First-principles data

Task: estimate the transition-state theory on optB88-vdW//r2SCAN+rVV10 (no better than guessing on published processes) result for the initial uptake of tricarbonyl(trimethylenemethane)ruthenium after the inhibitor (dimethylamino)trimethylsilane (100 Pa; a full layer wherever it stays) on pristine Ru(0001) compared to a-SiO2 with a surface OH density of 4.1 per nm² (gas-phase precursor at a pressure of 10 Pa) (remark: r2SCAN+rVV10 missed its lab check on sticking probabilities; first steps on ideal surfaces, not a film's selectivity; one patch of a glass that a learned potential made; the limits are for a further step that takes 1 s or no time; the reference surface relaxed to a lower form; the slab has a lower form; this approach missed its lab check on selectivity; uptake on Ru(0001) is rough; uptake on SiO2 is rough).
Answer: lower limit of log10 of the uptake rate on Ru(0001) over that on SiO2 (150 °C) 17.7, lower limit of log10 of the uptake rate on Ru(0001) over that on SiO2 (250 °C) 14.3, upper limit of log10 of the uptake rate on Ru(0001) over that on SiO2 (150 °C) 22.2 and upper limit of log10 of the uptake rate on Ru(0001) over that on SiO2 (250 °C) 19.0